Simulation summary

Calculations on a (111) slab of CaF2-type nickel disilicide (6.2 Å thick layer) with DFT-LDA yield a WF of 4.70 eV. In the lab, NiSi2 (Fm-3m) shows a work function of 5.03 eV. With GGA-PBEsol, we obtain for the (11-20) surface of InGaAsSb in P3m1 (8.6 Å film) a CBM depth below vacuum of 3.90 eV. Calculations on a (110) film of CdS (cadmium sulphide) (roughly 15 angstroms thick) with GGA-PBE yield a cell length a of 4.183 Å, a b lattice parameter of 5.916 Å, a ⟨dNN⟩ of 2.525 Å and a height difference Δz between the highest and lowest atoms of 12.85 Å. With HSE06@PBE, we obtain for a (100) slab of InGa2PAs2 in Imm2 (8.1 Å thick layer) an ionization potential (IP) of 5.49 eV. With r²SCAN, we obtain for NbWTi2O8 in Pm a cell length a of 4.765 Å, a b lattice parameter of 2.899 Å, a c-axis length of 9.522 Å, a ρ_calc of 6.319 g/cc, a ⟨dNN⟩ of 1.950 Å and a conventional unit cell angle β of 90.13 deg. Calculations on the (001) surface of fcc Ir in Fm-3m (7.7 Å film) with GGA-PBE yield a ⟨dNN⟩ of 2.668 Å, a film thickness t from the outermost nuclear positions of 5.654 Å and a shortest interatomic distance of 2.668 Å. With PBE+D3, we obtain for AlInP6O18 in P1 (remark: doubtful: it includes the strain energy of another functional's geometry) a formation energy referenced to the Cc phases of InP3O9 and AlP3O9 of 0.401 meV atom⁻¹. With LAK, we obtain for the N(O) defect in quartz (silica) in P3_221 (substituted fraction x = 1/18) a net spin magnetisation per cell of 1 Bohr magnetons and a largest local magnetic moment (spin contribution) of 0.592 Bohr magnetons. With GGA-PBEsol, we obtain for a (110) slab of alpha-zinc chloride (5.8 Å thick layer) a CBM depth below vacuum of 3.00 eV. With GGA-PBEsol, we obtain for a (0001) slab of Pt2Si3 in P6_3/mmc (12.1 Å thick layer) a WF of 4.35 eV. With HSE06@PBE, we obtain for a (100) slab of HfZrO4 (HZO) in P2_1 (5.0 Å thick layer) an ionization potential (IP) of 8.40 eV. Calculations on Sn3SiGe4 in P-43m with GGA-PBEsol yield a bulk modulus K of 59 GPa. With GGA-PBEsol, we obtain for TaPtAl2 in Pmc2_1 a V/N of 15.6 Å^3/atom. With AM05, we obtain for Hf3Zr2N5 in Immm an electronic DOS in a window of about ±0.4 eV centered on the Fermi energy of 0.307 states/eV per atom. Calculations on the Cu(i) (q = 0) defect in W2Mo2Se5Te3 in P3m1 (36-atom supercell) with rev-vdW-DF2 yield a max. displacement of host atoms of 0.179 Å. Calculations on Al5P2As3 in R3m with GGA-PBE yield a V/N of 22.4 Å^3/atom. Calculations on Cs2Y2Hg2SeS5 in Amm2 with r²SCAN yield a mean nearest-neighbour (NN) distance of sulfur for a coordination number of 3 of 2.697 Å. Calculations on a (110) slab of NaCl-type barium sulfide (13.7 Å thick layer) with GGA-PBE yield a computed bandgap energy of 1.93 eV. Experiment gives bulk BaS (rock salt, Fm-3m) a band gap of 3.8 eV (indirect). Calculations on Al6P4SbAs in Cm with LAK (remark: doubtful) yield an electron effective mass m* of 0.35 m_0. With PET-OMat-S (machine-learned potential), we obtain for a (100) slab of Sc4YN5 in C2/m (18.8 Å thick layer) a surface formation energy of 2.68 J/m^2. Calculations on InGaS2 in Pmn2_1 with GGA-PBEsol yield a vt (polycrystal) of 2.274 km s⁻¹ and a Debye temperature from elastic constants of 269.8 K. Calculations on a neutral O vacancy (4-fold site) in ZrO2 in Pca21 (24-atom cell) with GGA-PBEsol yield a mean radial shift ⟨Δr⟩ of the defect's first neighbours (negative if inward) of 0.003 Å and a max. displacement of host atoms of 0.083 Å. Calculations on CuRh3 in Pm-3m with PET-MAD-S 1.6 (machine-learned potential) yield a bulk modulus K of 217 GPa. Calculations on Ta2NbCo3Ge2Si in Amm2 with SevenNet-l3i5 (machine-learned potential) yield a G_Hill of 68.24 GPa, a VRH Young's modulus of 184.3 GPa, a highest zone-center phonon frequency of the computed cell of 415.3 cm^-1 and a formation energy referenced to the P-62m phases of Nb3Co3Ge2Si and Ta3Co3Ge2Si of -1.419 meV atom⁻¹.